Simulation summary

crystal, space group, case, functional, calculated lowest direct bandgap [eV]
RuO₄, "C2/c, monoclinic", +1% equibiaxial strain in (001), DD-r²SCANH, 4.816
InSbO₄, "Cmmm, orthorhombic", cell parameters taken from BiSbO₄, HSE06 hybrid DFT, 1.021
Zr3TiS8, R-3m, at 1 GPa, r²SCAN0, 2.135
dolomite CaMgC2O6, R-3, +1.6% uniaxial strain along [11-20], r2SCAN meta-GGA, 6.238